Calculated properties

Calculations on Li2Pd2In (P-3m1, No. 164) with r²SCAN+rVV10 yield a volume of 18.1 Å³/atom.
With r2SCAN, we obtain for Th7ZrN8H8 (F-43m, No. 216) an enthalpy of formation of -1.41 eV per atom.
Calculations on 2H-tantalum ditelluride (P6_3/mmc, No. 194) with r²SCAN+rVV10 yield an incompressibility of 34 GPa.
With r2SCAN, we obtain for Sr10Mg9Si10 (P-4, No. 81) an enthalpy of formation of -0.42 eV per atom.
With HSE06, we obtain for ZnBeSe2 (I-42d, No. 122) a computed energy band gap of 3.60 eV.
Calculations on MoCuSi (P4/nmm) with r2SCAN yield a net magnetization of 0.00 μB per atom.
With r2SCAN, we obtain for Sr3Cu2O6 (I4/mmm, No. 139) a D_calc of 5.50 g cm⁻³, an E_compound − E_competing phases of 62 meV atom⁻¹, a cohesive energy (E_coh) of 4.73 eV per atom and a Fermi-level density of states of 0.17 per eV per atom.
Calculations on the (010) face of ZrSb3 (Pmc2_1, No. 26) with r²SCAN+D4 yield an electron work function of 4.55 eV.